Compound; Space group; Case; Theory; Calculated bandgap energy [eV]; experiment
ordered Al0.75Ga0.25P0.25As0.5Sb0.25; P1; -; mTASK; 2.1; -
MnRhCoSi; F-43m; -; PBEsol+DMFT; 0.0; -
SrLa4Se5; I4/mmm; -; HSEsol; 0.0; -
Mo3WCr9; R3m; -; HSE06; 0.0; -
AuAsS; Pca21; -; rev-vdW-DF2; 0.2; -
LaRhP; P6_3/mmc; -; r2SCAN-L; 0.0; LaRhP (phase not stated): band gap 0 eV (a metal, no gap)
indium(I) selenide (0001); P-3m1; slab thickness = 11.1 Å; HSE06; 0.0; -
ScI3; R-3; sheet, 2 layers; rVV10; 1.9; -
Fe7Co2 (10-10); P-3m1; slab thickness = 6.9 Å; HSE06; 0.0; -
HfNbSn2S8; Pm; -; rVV10; 0.0; -
SrAgSbSe3; P2_1/m; -; HSE06; 1.2; -
CdHg2S3 (100); Cmc2_1; slab thickness = 18.6 Å; HISS+SOC; 2.0; -